Computed values

When the gas-phase dissociative electron attachment e⁻ + Y(SiH3)Cl2 → Y(SiH3)Cl + Cl⁻ is calculated with r2SCAN-D4//ωB97X-D3(BJ) (remark: not checked against measurements), the 0 K thermochemical threshold energy is 1.78 eV. When an O atom (bonded to 4 Zn; 3.91 Å from the defect) at interstitial H (charge -1; as a hydroxyl; nearest metals Ga at 2.4 Å, Zn at 2.6 Å, In at 2.8 Å, Ga at 3.1 Å and Zn at 3.3 Å) in glassy InGaZnO4 is calculated with DFT-r2SCAN (remark: such values missed their lab check; a learned potential made the glass; metals trap two of the electrons, and in HSE06 such forms are almost never as stable as charge +1; includes a lasting rearrangement of the glass), the ¹⁷O quadrupolar coupling constant C_Q is -1.76 MHz and the asymmetry parameter η of the electric field gradient tensor is 0.24. We ran r2SCAN+rVV10//rev-vdW-DF2 on the (213) surface of Pt2Si (space group I4/mmm) (outer planes as cut: Pt/Pt/Si/Pt at depths of 0.0/0.7/1.0/1.3 Å, axes: 4.0 × 4.0 × 6.0 Å) (remark: not checked against measurements) and found that its surface energy (at mid-range chemical potentials) is 2.34 J/m^2. We ran LAK on r2SCAN+rVV10 geometries on 2H-WSe2 (P63/mmc) with V on 2% of the W sites (3.2×10²⁰ cm⁻³) (bulk layered crystal, periodic array of neutral dopants, at the undoped r2SCAN+rVV10 lattice, no spin-orbit coupling) (remark: the same calculation in HSE06 missed its lab check) and found that its optical effective mass along c of the undoped host in the rigid-band approximation at the same hole concentration is 0.886 m0 and its hole optical effective mass perpendicular to c from the rigid bands of the pristine host at equal carrier density is 0.801 m0. We ran RPBE//rev-vdW-DF2 on dissociation of adsorbed SiH3Br into SiH2Br* and H* on Si-terminated Mo3Si(110) (remark: it probably has a faster way to split; the top lies below the separated reactants or products) and found that its activation energy from the adsorbed reactant is 0.16 eV and its saddle-point energy with respect to the gaseous reactant is -0.77 eV. We ran DFT-HSE06 on ScPdGa (space group Pnma) (r2SCAN structure, axes b < a < c) and found that its G/A (ballistic) across (111) is 0.579 ×10¹⁵ S/m². We ran r2SCAN+rVV10 on a shorted capacitor of tetragonal (P4mm) BaTiO3 (001) between Co-ended CoAl(001) electrodes (17 cation planes thick, ending in BaO, CsCl-type CoAl strained to fit the film, abrupt single-domain model, planes counted from the interface that the polarization points away from) (remark: not checked against measurements) and found that its average cation Bader charge in cation layer 13 is 1.56 e, its average cation Bader charge in cation layer 14 is 2.30 e, its average cation Bader charge in cation layer 15 is 1.56 e, its average cation Bader charge in cation layer 16 is 2.26 e and its average cation Bader charge in cation layer 17 is 1.39 e. When an isolated pair of neutral In and Cs atoms (lowest electronic state found, relative to the separate atoms) is calculated with scalar-relativistic CCSD(T) (remark: not checked against measurements), the V(r = 2.8 Å) is 0.275 eV and the V(r = 3 Å) is -0.073 eV.